Computed values

Q: What does GGA-PBE give for Fe at the Zn position (Fe_Zn) in Mg1 O2 Zn1 (space group R3m) (biaxial ε∥ = +3% in (0001) ({111} in cubic indices), 1/7 substitution)?
A: The a-axis lattice constant is 3.369 Å, the c-axis lattice parameter is 15.61 Å, the mean dopant–neighbour distance over the 4 closest atoms is 2.013 Å and the relative change in volume per atom is 0.113 %.

Q: What does GGA-PBE give for Co4 Cu5 Ni3 (space group Pmm2)?
A: The a-axis lattice constant is 2.492 Å, the lattice constant b is 4.149 Å, the c-axis lattice parameter is 13.16 Å, the mass per unit volume is 8.899 g/cm^3, the mean nearest-neighbor separation is 2.482 Å and the avg. distance from Ni to its 12 NNs is 2.516 Å.

Q: What does GGA-PBEsol give for Pb6 S5 Se1 (space group C2/m)?
A: The a-axis lattice constant is 7.261 Å, the lattice constant b is 12.58 Å, the c-axis lattice parameter is 7.263 Å, the mass per unit volume is 7.872 g/cm^3, the mean nearest-neighbor separation is 2.941 Å and the ∠(a, c) of the conventional cell is 109.5 degrees.

Task: estimate the GGA-PBE result for Ag at the Au position (Ag_Au) in Au1 Zr2 (space group I4/mmm) (site fraction 1/9).
Answer: a-axis lattice constant 3.299 Å, c-axis lattice parameter 11.74 Å, mean dopant–neighbour distance over the 12 closest atoms 3.090 Å and relative change in volume per atom 0.060 %

Task: estimate the r²SCAN result for Si2GeSn (space group P-4m2).
Answer: a-axis lattice constant 4.080 Å and c-axis lattice parameter 5.806 Å

Q: What does r²SCAN give for As1 In6 P5 (space group C222)?
A: The a-axis lattice constant is 5.940 Å, the lattice constant b is 17.82 Å and the c-axis lattice parameter is 5.940 Å.

Task: estimate the GGA-PBEsol result for Re1 Ru3 (space group P6_3/mmc).
Answer: a-axis lattice constant 5.414 Å and c-axis lattice parameter 4.282 Å

Q: What does GGA-PBE give for a 2D sheet of Ge6 S3 Se5 Sn2?
A: The a-axis lattice constant is 3.939 Å, the lattice constant b is 8.754 Å, the mean nearest-neighbor separation is 2.531 Å, the out-of-plane distance between the outermost atoms is 8.478 Å and the avg. distance from Sn to its 3 NNs is 2.744 Å.